Computed values

1. zinc-blende InP (F-43m), Mg on In's site next to Sn on In's site, charge 0, atom: Sn with 4 P at 2.50 to 2.53 Å, part of the defect: HSE06 ΔSCF on r²SCAN geometries (remark: such values missed their lab check, which had only other elements; one k-point can split like atoms by about 0.3 eV) Sn 3d core-level binding energy shift relative to substitutional Sn on the In site in charge state +1 -0.28 eV
2. β-gallia, nearest-neighbor Sn_Ga–H_i pair, charge 0, on the Ga site with 6 O at 1.94 to 2.07 Å, atom: Sn with 6 O at 2.02 to 2.12 Å, part of the defect: HSE06 ΔSCF on r²SCAN geometries (remark: such values missed their lab check, which had only other elements) Sn 3d core-level binding energy shift relative to substitutional Sn on the Ga site in charge state +1 -0.37 eV